compound; symmetry; case; method; remark; result
Ba2Mn2OSe2F2; I4/mmm; (001) facet, top layer half a plane of Se, then Ba and, on the other side, top layer half a plane of Se, then Mn2O; DFT (r2SCAN); -; "average surface energy 0.83 J/m²; position of filled surface states above the valence band edge 0.53 eV; average isotropic surface stress (positive = tensile) 0.0 N/m"
wurtzite AlN; P63mc; Sc on Al's site next to a vacancy of N; DFT (r2SCAN); at or just beyond a band edge in HSE06; (2-/3-) thermodynamic transition level above the valence band edge 5.20 eV